Simulation summary

Within r2SCAN, the silicon vacancy at the palladium-terminated (11-20) face of Pd2Si in the Fe2P structure (lowest-energy termination, no surface reconstruction) (remark: this method missed its lab check on pure metals' adatoms; its lowest form is Pd vacancy plus Pd on Si's site; a lower path may exist; this ideal face wouldn't be stable in equilibrium; the crystal distorts easily, so it may depend on the cell) is found to have a saddle-point energy relative to the unreconstructed defect (across [001]) of 1.00 eV.